Simulation summary

the aqueous cleavage of the Si-O bond of Si(CH=CH2)(CH3)2-OSiH3 (a cluster model of a silylated oxide or low-k film) by HF2⁻, 3 further explicit waters, etchant at 1 mol/L, associative path | LC-ωPBE-D3(BJ)/SMD//B3LYP-D4 (remark: this method missed its lab check; the change with temperature is unreliable) | log10 of the pseudo-first-order Eyring rate constant per bond in s⁻¹ at 80 °C and 1 mol/L etchant -0.9
the aqueous cleavage of the Si-O bond of SiF3-OHf(OH)3 (a cluster model of a silicate of Hf) by H3PO4, 3 further explicit waters, etchant at 1 mol/L, associative path | ωB97M-V/C-PCM//B3LYP-D4 (remark: this method missed its lab check; the change with temperature is unreliable; the metal has fewer neighbors than in many solids, so may react far more easily than its film; the metal may hold too few waters; forms with a further bridge, which can be much lower, were left out) | log10 of the pseudo-first-order Eyring rate constant per bond in s⁻¹ at 80 °C and 1 mol/L etchant 3.9 | log10 of the pseudo-first-order Eyring rate constant per bond in s⁻¹ at 160 °C and 1 mol/L etchant 5.7
aqueous cleavage of the Si-As bond of SiF3-AsH2 (a cluster model of arsenic-doped silicon) by HF, associative pathway, 3 additional explicit waters, etchant concentration 1 mol/L | DLPNO-CCSD(T)/CBS//B3LYP-D4 plus ωB97M-V/SMD solvation (remark: this method missed its lab check; the change with temperature is unreliable) | log10 of the pseudo-first-order Eyring rate constant per bond in s⁻¹ at 80 °C and 1 mol/L etchant 2.5
HBr-mediated Al–O bond scission in the Al2O3 model cluster Al(OH)2(H2O)-OAl(OH)2(H2O) in water, microsolvated by 3 additional H2O, c(preassociated etchant) = 1 mol/L, direct path without an adduct | ωB97M-V/C-PCM//B3LYP-D4 (remark: this method missed its lab check; the change with temperature is unreliable; the metal has fewer neighbors than in many solids, so may react far more easily than its film; the metal may hold too few waters; ωB97M-V's barriers on metals are below measured ones; forms with a further bridge, which can be much lower, were left out) | log10 of the Eyring rate constant per bond (s⁻¹) at 80 °C and 1 M preassociated etchant 1.6
wet-etch step in which aqueous H2F3⁻ breaks the Si-O bond of the SiO2 cluster model Si(OSiH3)(OH)2-OH, associative pathway, 3 additional explicit waters, etchant concentration 1 mol/L | ωB97M-V/C-PCM//B3LYP-D4 (remark: this method missed its lab check; the change with temperature is unreliable) | log10 of the pseudo-first-order Eyring rate constant per bond in s⁻¹ at 80 °C and 1 mol/L etchant 4.2
Si-N bond breaking by H2O (aqueous, Si3N4 cluster model SiF3-NHSi(NH2)3), in neat water with 3 additional explicit waters, associative route | PBE0-D3(BJ)/SMD//B3LYP-D4 (remark: this method missed its lab check; the change with temperature is unreliable; ωB97M-V's Si-N barriers are far below those from measured etch rates) | log10 k (Eyring, per bond, k in s⁻¹, 80 °C, pure water) 5.9 | log10 k (Eyring, per bond, k in s⁻¹, 160 °C, pure water) 6.9
the aqueous cleavage of the Si-O bond of Si(OSiH3)2F-OSiH3 (a cluster model of SiO2) by acid hydrolysis with H3O⁺, 3 further explicit waters, etchant at 1 mol/L, associative path | PBE0-D3(BJ)/SMD//B3LYP-D4 (remark: this method missed its lab check; the change with temperature is unreliable; probably too high, as the hydronium must stay beside the bond) | log10 of the pseudo-first-order Eyring rate constant per bond in s⁻¹ at 80 °C and 1 mol/L etchant -2.3 | log10 of the pseudo-first-order Eyring rate constant per bond in s⁻¹ at 160 °C and 1 mol/L etchant -1.5
H3PO4-mediated Ge–O bond scission in the GeO2 model cluster GeCl(OH)2-OGeH3 in water, associative pathway, 3 additional explicit waters, etchant concentration 1 mol/L | r2SCAN-D4/SMD//B3LYP-D4 (remark: this method missed its lab check) | log10 of the pseudo-first-order Eyring rate constant per bond in s⁻¹ at 25 °C and 1 mol/L etchant 8.0
aqueous cleavage of the Si-H bond of Si-H at a corner of a ten-atom cage cut from silicon and capped with H, as on a (111) face (a cluster model of silicon) by HF with H3O⁺, microsolvated by 3 additional H2O, c(preassociated etchant) = 1 mol/L, direct path without an adduct | ωB97M-V/C-PCM//B3LYP-D4 (remark: this method missed its lab check; the change with temperature is unreliable) | log10 of the Eyring rate constant per bond (s⁻¹) at 80 °C and 1 M preassociated etchant -12.3
Sn-O bond breaking by F⁻(aq) in SnO modeled as a Sn(OH)-OSnOH cluster, 3 additional explicit H₂O, etchant at 1 mol L⁻¹, path starting with binding of the new group at the metal center | ωB97M-V/C-PCM//B3LYP-D4 (remark: this method missed its lab check; the change with temperature is unreliable; the metal has fewer neighbors than in many solids, so may react far more easily than its film; the metal may hold too few waters; ωB97M-V's barriers on metals are below measured ones; forms with a further bridge, which can be much lower, were left out) | log10 of the pseudo-first-order Eyring rate constant per bond in s⁻¹ at 80 °C and 1 mol/L etchant 9.5
H3PO4-mediated Sc–N bond scission in the ScN model cluster ScCl2(H2O)-NHSc(OH)2(H2O) in water, 3 additional explicit H₂O, etchant at 1 mol L⁻¹, path starting with binding of the new group at the metal center | PBE0-D3(BJ)/SMD//B3LYP-D4 (remark: this method missed its lab check; the change with temperature is unreliable; rough, as its top isn't a saddle; the metal has fewer neighbors than in many solids, so may react far more easily than its film; the metal may hold too few waters; ωB97M-V's barriers on metals are below measured ones; forms with a further bridge, which can be much lower, were left out) | log10 of the pseudo-first-order Eyring rate constant per bond in s⁻¹ at 80 °C and 1 mol/L etchant 2.0 | log10 of the pseudo-first-order Eyring rate constant per bond in s⁻¹ at 160 °C and 1 mol/L etchant 4.0
aqueous cleavage of the Si-H bond of SiH2(CH3)-H (a cluster model of hydrogen-rich SiC or SiCO) by water, neat H₂O, direct path not via an adduct, 3 added explicit H₂O | LC-ωPBE-D3(BJ)/SMD//B3LYP-D4 (remark: this method missed its lab check; the change with temperature is unreliable) | log10 k (Eyring, per bond, k in s⁻¹, 80 °C, pure water) -8.5 | log10 k (Eyring, per bond, k in s⁻¹, 160 °C, pure water) -6.0